At the r²SCAN level, F on O's site next to Y on Hf's site in monoclinic HfO2 in P21/c (charge 0, on the O site with 3 Hf at 2.04 to 2.14 Å) (remark: such values missed their lab check) shows an initial-state O 1s core-level shift (CLS, binding-energy scale) from pristine bulk for one atom in the shell 3.3 Å from the defect center, higher in value of the shell's 2 site classes of 0.07 eV, an initial-state shift in O 1s core-electron binding energy (ΔCEBE) from its perfect-crystal value, for a single atom 3.4 Å from the defect center of 0.06 eV, an initial-state shift in O 1s core-electron binding energy (ΔCEBE) from its perfect-crystal value, for a single atom 3.5 Å from the defect center of 0.04 eV, an initial-state O 1s core-level shift (CLS) in binding energy vs. pristine bulk, mean over 2 atoms 3.6 Å from the defect centre of 0.08 eV, an initial-state shift in O 1s core-electron binding energy (ΔCEBE) from its perfect-crystal value, for a single atom 4.8 Å from the defect center of 0.21 eV and an initial-state shift in O 1s core-electron binding energy (ΔCEBE) from its perfect-crystal value, for a single atom 5.0 Å from the defect center of 0.23 eV. According to r²SCAN, a W dopant on a Hf site paired with an Al dopant on a Hf site in hafnium zirconium oxide (HfZrO4) in Pc, No. 7 (+1 charge state, polar o-phase, Hf and Zr ordered on alternate (001) planes) (remark: such values missed their lab check) has an initial-state ΔEB(O 1s), defective minus perfect crystal, for a single atom 2.9 Å from the defect centre (lower signed value of 2 site types there) of 0.73 eV, an initial-state O 1s core-level shift (CLS, binding-energy scale) from pristine bulk for one atom in the shell 2.9 Å from the defect center, higher in value of the shell's 2 site classes of 0.86 eV, an initial-state shift in O 1s core-electron binding energy (ΔCEBE) from its perfect-crystal value, for a single atom 3.2 Å from the defect center of -0.09 eV, an initial-state shift in O 1s core-electron binding energy (ΔCEBE) from its perfect-crystal value, for a single atom 3.3 Å from the defect center of 0.22 eV, an initial-state shift in O 1s core-electron binding energy (ΔCEBE) from its perfect-crystal value, for a single atom 3.5 Å from the defect center of 0.17 eV and an initial-state shift in O 1s core-electron binding energy (ΔCEBE) from its perfect-crystal value, for a single atom 3.6 Å from the defect center of 1.44 eV. At the r²SCAN level, Be on Zr's site in monoclinic ZrO2 in P21/c (charge 0) (remark: such values missed their lab check; metastable, as the same atoms form a lower defect) shows an initial-state shift in O 1s core-electron binding energy (ΔCEBE) from its perfect-crystal value, for a single atom 1.7 Å from the defect center of -0.09 eV, an initial-state ΔEB(O 1s), defective minus perfect crystal, for a single atom 1.8 Å from the defect centre (lower signed value of 2 site types there) of -0.15 eV, an initial-state O 1s core-level shift (CLS, binding-energy scale) from pristine bulk for one atom in the shell 1.8 Å from the defect center, higher in value of the shell's 2 site classes of 0.04 eV, an initial-state shift in O 1s core-electron binding energy (ΔCEBE) from its perfect-crystal value, for a single atom 2.3 Å from the defect center of 1.45 eV, an initial-state shift in O 1s core-electron binding energy (ΔCEBE) from its perfect-crystal value, for a single atom 2.4 Å from the defect center of 1.96 eV and an initial-state shift in O 1s core-electron binding energy (ΔCEBE) from its perfect-crystal value, for a single atom 2.7 Å from the defect center of -0.55 eV. At the r²SCAN level, an Y dopant on a La site paired with a Sr dopant on a La site in hexagonal La2O3 in P-3m1, No. 164 (charge state -1) (remark: such values missed their lab check) shows an initial-state shift in O 1s core-electron binding energy (ΔCEBE) from its perfect-crystal value, for a single atom 4.5 Å from the defect center of -0.19 eV.